Compound & System & Method & Remark & Zn 2p3/2 BE (vs. E_vac of the adsorbate-free surface, one-point calibration to experiment) [eV] \\
\hline
pristine wurtzite ZnO(101̄0) & surface Zn atom (bonded to 3 O, and to N of the adsorbate; 0.1 Å above the adsorbate-free surface's top heavy atom; one of 2 alike) beside the adsorbed product of the step SiH2(NEt2)2 → SiH2(NEt2)* + NEt2*, at a coverage of 0.75/nm² & HSE06 ΔSCF on r2SCAN+rVV10 geometries & its lab check passed, but had no case like this; its calibration, in a metal, may not carry over; the product may have lower forms & 1026.13 \\